DFT results

Crystal & Space group & Method & Remark & Magnetic moment [Bohr magnetons per atom] \\
\hline
SiS & Pnma, no. 62 & rev-vdW-DF2 & - & 0.0 \\
MgEuPBr & P6_3mc, no. 186 & r²SCAN+rVV10 & the magnetic order is undecided & 1.8 \\